First-principles data

| Crystal | Symmetry | Method | Result |
|---|---|---|---|
| Rb4Cu2BiAs | No. 38 | DFT-HSE06 | calculated least direct gap 1.46 eV; calculated band gap with spin-orbit coupling 1.21 eV; calculated least direct gap with spin-orbit coupling 1.34 eV |
| KAtF2 | R-3m | DFT-HSE06 | calculated least direct gap 2.36 eV; calculated band gap with spin-orbit coupling 1.71 eV; calculated least direct gap with spin-orbit coupling 1.74 eV |
| C4H6O7Sr | No. 4 | DFT-HSE06 | calculated least direct gap 6.56 eV; calculated band gap with spin-orbit coupling 6.52 eV |
| SrMgSe2 | No. 166 | DFT-HSE06 | calculated least direct gap 3.27 eV; calculated band gap with spin-orbit coupling 3.10 eV |